Computed values

formula; case; functional; remark; formation energy for E_F in the middle of the band gap [eV]; thermodynamically stable charge state at E_F = E_VBM + E_g/2 [e]
YAG (Y3Al5O12); Sc_Al, 16a site, 6-fold coordinated by O, average neighbour distance 1.92 Å, with elemental reservoirs; rev-vdW-DF2 with HSE06 band edges; not checked against measurements; -1.03; 0.00